Simulation summary

When the neutral Ta vacancy (next to 4 Ru and 4 Ta) in cubic RuTa<sub>3</sub> (Fm-3m) (simulation box of 32 atoms) is calculated with TM, the near-Fermi-level density of states (DOS, window half-width ≈ 0.4 eV) is 0.782 states/eV per atom.
When monoclinic AuZnPt<sub>2</sub> (C2/c) is calculated with HSE12s, the near-Fermi-level density of states (DOS, window half-width ≈ 0.4 eV) is 0.314 states/eV per atom, the highest zone-center phonon frequency of the computed cell is 177.2 cm-1 and the mixing enthalpy with respect to Pmmn PtZn and Pmmn PtAu is -29.46 meV/atom.
When Cd substituting for In in Zr2InN (P63/mmc) (1 in 8) is calculated with BEEF-vdW, the near-Fermi-level density of states (DOS, window half-width ≈ 0.4 eV) is 0.412 states/eV per atom.
We ran DFT (r2SCAN) on a substitutional As impurity at the Fe site in alpha′-FeCo (on 1 of 16 sublattice sites) and found that its near-Fermi-level density of states (DOS, window half-width ≈ 0.4 eV) is 0.437 states/eV per atom, its near-E<sub>F</sub> spin polarization is -39.99 %, its total spin moment m<sub>s</sub> of the cell is 74.01 μ_B and its maximum spin magnetic moment on a single atom is 3.116 μ_B.
We ran HSE06+D3(BJ) on Ta7Se12 (C2/m) and found that its near-Fermi-level density of states (DOS, window half-width ≈ 0.4 eV) is 0.325 states/eV per atom.
When rhombohedral GaB<sub>4</sub>P<sub>5</sub> (R3m) is calculated with DFT (PBEsol) (remark: doubtful: the average over energy may be far from the value at the Fermi level itself, and can even change the other way), the near-Fermi-level density of states (DOS, window half-width ≈ 0.4 eV) is 0.107 states/eV per atom.
We ran SOGGA on orthorhombic LiCo<sub>2</sub>Zr<sub>2</sub> (Immm) and found that its near-Fermi-level density of states (DOS, window half-width ≈ 0.4 eV) is 0.831 states/eV per atom.
We ran hybrid DFT (HSE06) on a substitutional Ni impurity at the Ag site in γ-CuTi-type AgTi (with 6.25% nickel) and found that its near-Fermi-level density of states (DOS, window half-width ≈ 0.4 eV) is 0.306 states/eV per atom.
We ran DFT (PBEsol) on tetragonal Pt<sub>5</sub>ScSi (P4/mmm) and found that its near-Fermi-level density of states (DOS, window half-width ≈ 0.4 eV) is 0.368 states/eV per atom.
When Ag substituting for Cu (13-fold site) in TaCu3 (P4/mmm) (1 in 24) is calculated with r2SCAN+rVV10, the near-Fermi-level density of states (DOS, window half-width ≈ 0.4 eV) is 0.564 states/eV per atom.
When tetragonal Rh<sub>3</sub>FeSc<sub>4</sub> (I4/mmm) is calculated with r2SCAN+SOC, the near-Fermi-level density of states (DOS, window half-width ≈ 0.4 eV) is 0.403 states/eV per atom.
We ran DFT (PBEsol) on rhombohedral NiAgTe<sub>2</sub> (R-3m) and found that its near-Fermi-level density of states (DOS, window half-width ≈ 0.4 eV) is 0.540 states/eV per atom.
We ran DFT-LDA on a substitutional Cd impurity at the Ca site in tetragonal Zn<sub>2</sub>Ca<sub>2</sub>Sr (P4/mbm) (with 25% cadmium) and found that its near-Fermi-level density of states (DOS, window half-width ≈ 0.4 eV) is 0.695 states/eV per atom.
We ran DFT (PBEsol) on tetragonal Au<sub>8</sub>Rh (I4/mmm) and found that its near-Fermi-level density of states (DOS, window half-width ≈ 0.4 eV) is 0.559 states/eV per atom.
We ran hybrid DFT (HSE06) on cubic ordered BaMg<sub>0.75</sub>Cd<sub>0.25</sub> (Im-3m) and found that its near-Fermi-level density of states (DOS, window half-width ≈ 0.4 eV) is 0.833 states/eV per atom, its G<sub>Hill</sub> is 12.83 GPa, its Young's modulus (Voigt–Reuss–Hill average) is 30.48 GPa, its highest zone-center phonon frequency of the computed cell is 151.2 cm-1, its mixing enthalpy with respect to Pmma BaMg and Pmma BaCd is 4.029 meV/atom and its Poisson's ratio (Hill) is 0.188.
When orthorhombic Al<sub>4</sub>PtCu<sub>7</sub>Ru<sub>2</sub> (Amm2) is calculated with DFT (r2SCAN), the near-Fermi-level density of states (DOS, window half-width ≈ 0.4 eV) is 0.618 states/eV per atom and the mixing enthalpy with respect to I4mm RuCu<sub>4</sub>Al<sub>2</sub> and I4mm RuPt<sub>4</sub>Al<sub>2</sub> is -54.98 meV/atom.